SevenNet-l3i5 (machine-learned potential) gives MgLiCuSnS4 (I-4) (+3% biaxial strain in the (001) plane, other dimensions held) a lowest optical phonon at the zone centre (negative if imaginary) of 79.00 cm⁻¹.
CHGNet 0.3.0 (machine-learned potential) gives NbPt3 (Pm-3m) (+1% biaxial strain in the (001) plane) a lowest optical phonon at the zone centre (negative if imaginary) of -30.02 cm⁻¹.
PET-OMat-S (machine-learned potential) predicts that Sc2HfCu (P4/mmm) has a lowest optical phonon at the zone centre (negative if imaginary) of 103.3 cm⁻¹.
SevenNet-0 (machine-learned potential) gives SrPtGe2Si (I4mm) a lowest optical phonon at the zone centre (negative if imaginary) of 68.21 cm⁻¹.
PBEsol gives Sr4N2BrI (R-3m) a lowest optical phonon at the zone centre (negative if imaginary) of 42.88 cm⁻¹, a mean electronic relative permittivity of 5.423, a long-wavelength refractive index (mean over directions) of 2.329 and a birefringence (extraordinary less ordinary index) of -0.033.
rSCAN gives half-Heusler TiPdGe a lowest optical phonon at the zone centre (negative if imaginary) of 204.6 cm⁻¹.
r2SCAN predicts that Cs3Ag2Cl2Br3 (I4/mmm) (+1% uniaxial strain along [110]) has a lowest optical phonon at the zone centre (negative if imaginary) of 15.71 cm⁻¹, a mean electronic relative permittivity of 2.877 and a long-wavelength refractive index (mean over directions) of 1.696.
PET-OMat-S (machine-learned potential) gives Co2AlSi2 (P-3m1) a lowest optical phonon at the zone centre (negative if imaginary) of 199.2 cm⁻¹.
rVV10 gives BaSeSO6 (R3) (+0.8% biaxial strain in the (0001) plane) a lowest optical phonon at the zone centre (negative if imaginary) of -26.97 cm⁻¹.
r2SCAN gives TaIr5 (Cmmm) (+0.75% biaxial strain in the (001) plane) a lowest optical phonon at the zone centre (negative if imaginary) of 111.6 cm⁻¹.
SevenNet-0+D3(BJ) (machine-learned potential) predicts that LuZr2NbO8 (I-4) has a lowest optical phonon at the zone centre (negative if imaginary) of 98.07 cm⁻¹.
r2SCAN predicts that FeAl (Cmcm) has a lowest optical phonon at the zone centre (negative if imaginary) of 125.0 cm⁻¹.